Calculated properties

AM05 gives MgPb3S3Se (R3m, No. 160) (remark: doubtful: the gap is so narrow that the bands may be inverted) an orientationally averaged effective hole mass (harmonic average) of 0.189 mₑ.

mTASK predicts that Mg2SiO4 (C2/m, No. 12) has an orientationally averaged effective hole mass (harmonic average) of 4.053 mₑ and a median photon energy of the optical transitions of 16.16 eV.

r2SCAN+rVV10 gives BaZrN2 (P4/nmm, No. 129) (uniaxial strain ∥ [001]: +3%) an orientationally averaged effective hole mass (harmonic average) of 0.534 mₑ, a strain energy Es of 4.613 meV atom⁻¹ and a uniaxial stress (tension positive) of 2.741 GPa.

r2SCAN predicts that Rb2AgP (Cmcm, No. 63) has an orientationally averaged effective hole mass (harmonic average) of 1.860 mₑ, a VRH shear modulus G of 10.16 GPa, a polycrystalline Young's modulus (Hill) of 26.49 GPa, an isotropic Poisson ratio (VRH) of 0.303 and a polycrystalline longitudinal elastic wave velocity vl of 2.959 km s⁻¹.

PBEsol predicts that In2AlP2As (P3m1, No. 156) (-0.8% (0001) biaxial strain) has an orientationally averaged effective hole mass (harmonic average) of 0.152 mₑ, a strain energy Es of 1.438 meV atom⁻¹ and an average in-plane stress (tensile positive) of -1.162 GPa.

PBEsol gives M'-type YTaO4 (strained +3.6% in shear between [010] and [001]) an orientationally averaged effective hole mass (harmonic average) of 1.838 mₑ, a strain energy Es of 3.068 meV atom⁻¹ and a stress in shear of 2.251 GPa.

r2SCAN gives Pb4SSeTe2 (I4/mmm, No. 139) an orientationally averaged effective hole mass (harmonic average) of 0.140 mₑ and an energy relative to the ordered P4/mmm structure of -15.32 meV atom⁻¹.

PBEsol+D3 predicts that defect chalcopyrite CdAl2Te4 has an orientationally averaged effective hole mass (harmonic average) of 0.323 mₑ.

r2SCAN predicts that MgIn2HfO6 (R-3, No. 148) (uniaxial strain ∥ [1-100]: -1.5%) (remark: doubtful) has an orientationally averaged effective hole mass (harmonic average) of 1.634 mₑ.

r2SCAN predicts that MgGa2SnO6 (R3) has an orientationally averaged effective hole mass (harmonic average) of 1.655 mₑ and a median photon energy of the optical transitions of 10.29 eV.

AK13 predicts that Au2Al2SeS3 (C2, No. 5) (in the Ag2Al2SeS3 lattice) has an orientationally averaged effective hole mass (harmonic average) of 0.792 mₑ.

r2SCAN+D3(BJ) predicts that Na4SrTe2F2 (P4/mmm, No. 123) has an orientationally averaged effective hole mass (harmonic average) of 1.017 mₑ.

rev-vdW-DF2 gives HfSnPt2S8 (P2/m) (remark: doubtful) an orientationally averaged effective hole mass (harmonic average) of 1.189 mₑ.

PBEsol predicts that Rb2K2CdBi2 (R-3m) (+2% biaxial strain in the (10-10) plane, other dimensions held) (remark: doubtful: the gap is so narrow that the bands may be inverted) has an orientationally averaged effective hole mass (harmonic average) of 1.207 mₑ.

r2SCAN predicts that CdBi2S4 (C2/m) has an orientationally averaged effective hole mass (harmonic average) of 0.812 mₑ.

rev-vdW-DF2 gives Ga7AlSe5S3 (P3m1, No. 156) (strained +2.25% in shear between [1-100] and [11-20]) an orientationally averaged effective hole mass (harmonic average) of 0.300 mₑ, a strain energy Es of 1.367 meV atom⁻¹ and a stress in shear of 0.815 GPa.